Computed values

r2SCAN+rVV10//rev-vdW-DF2 gives the decomposition of chemisorbed or physisorbed AlClF₂ to surface-bound AlF₂ and Cl on Al/Rh-terminated RhAl(110) (remark: this method puts whole depositions too far uphill) a surface reaction energy ΔE, each adsorbate in its own cell of -0.11 eV.
optB88-vdW//rev-vdW-DF2 predicts that the reaction Al(Me-amd)(C2H5)* → Al(C2H5)* + Me-amd* on Al-terminated RuAl(100) (Me-amd: N,N'-dimethylacetamidinate) (remark: this method puts whole depositions too far uphill) has a surface reaction energy ΔE, each adsorbate in its own cell of 0.50 eV.
RPBE//r2SCAN+rVV10 gives the etch step *Hf + *OH + HF(g) + NH3(g) → *Hf-F + H2O(g) + NH3(g) (HF turning OH into H2O, with NH3 as the proton's relay) on aminated monoclinic HfO2(001), with 3.8 bridging NH2 and 3.8 bridging OH per nm² (1.06 nm² cell) (remark: not checked against measurements; other bonds change too; the surface is metastable, as it has a lower form) a reaction energy from the separated reactants to the separated products of -0.50 eV, an energy of the adsorbed product state with respect to the separated reactants of -0.83 eV and a ΔE_des for both gaseous products of 0.33 eV.
RPBE//rev-vdW-DF2 predicts that the reaction CoCl₂* + SiCl₃* → CoCl* + SiCl₄* on the Si-terminated CoSi₂(111) surface (remark: this method puts whole depositions too far uphill) has a surface reaction energy ΔE, each adsorbate in its own cell of 0.28 eV.